Crystal  Symmetry  Case  experiment  Method  Remark  Highest phonon wavenumber at q = 0 (without LO–TO splitting) [cm-1]
RuCoNiSi6  P3m1  -  -  PET-OMat-S (machine-learned potential)  without LO-TO splitting  361
cubic perovskite BaMoO3  Pm-3m  P = 2 GPa  -  PET-MAD-S 1.6 (machine-learned potential)  without LO-TO splitting  533
MgTe  Fm-3m  -  MgTe (phase not stated): zone-centre TO phonon = 235 cm⁻¹ (300 K, Raman spectroscopy)  DFT (PBEsol)  without LO-TO splitting  158
Ir2PtNiSi4  Pm  -  -  PET-OMat-S (machine-learned potential)  without LO-TO splitting  435
CuPt-ordered GaAlAs2  -  -  -  DFT (PBE)  without LO-TO splitting  348
LuScAl2O6  Imm2  -  -  DFT (PBEsol)  without LO-TO splitting  758
Ba2SrTi3O9  P-3m1  -  -  rigid-ion Morse (force field)  without LO-TO splitting  760
rock-salt LuBi  -  ε = +1.6% along [111], all other strain components zero  -  WC  without LO-TO splitting  119
KYZr2O6  Amm2  -  -  SevenNet-0 (machine-learned potential)  without LO-TO splitting  748
InAlSb2  P-4m2  P = 4 GPa  -  MACE-MPA-0+D3(BJ) (machine-learned potential)  without LO-TO splitting  326
Al3AsSb2  Imm2  -  -  DFT (PBE)  without LO-TO splitting  335
GaAlBi2  P-4m2  -1% uniaxial strain parallel to [001]  -  DFT-LDA  without LO-TO splitting  304